Simulation summary

| formula | symmetry | system | theory | result |
|---|---|---|---|---|
| ZnSc6Te2 | P-62m | (10-10) face, 6.7 Å thin film | DFT-r2SCAN | mean density of states in a window of roughly ±0.2 eV centred on E_F 1.152 states/eV per atom |
| PtSiS | - | (100) film, ~9 Å thick | DFT-HSE06 | computed minimum direct energy gap 0.681 eV |
| Cd4SeTe3 | Pm | neutral Cd-on-Te antisite (site 4 of 6), 32-atom cell | vdW-DF-C09 | computed largest gap near E_F 0.295 eV; computed HOMO-LUMO gap 0.295 eV |
| OsKOCl4 | C2/m | sheet, 1 monolayer | rVV10 | energy of cleavage 0.29 J m⁻² |
| TcSrO3 | - | (110) film, with a thickness of about 10 Å, orientation given in the ordered crystal's own axes | HSEsol | computed bandgap energy 1.62 eV |
| Mn2PbCl6 | P-31m | - | HISS | total magnetic moment per atom 1.11 μ_B/atom |
| Sc2MgSi2 | P4/mbm | - | PBEsol+SOC | mean density of states in a window of roughly ±0.4 eV centred on E_F 0.407 states/eV per atom |
| Cs2ZnSi | Cmcm | neutral Cu interstitial, 32-atom cell, from the pure elements | DFT-r2SCAN | energy of formation 1.47 eV |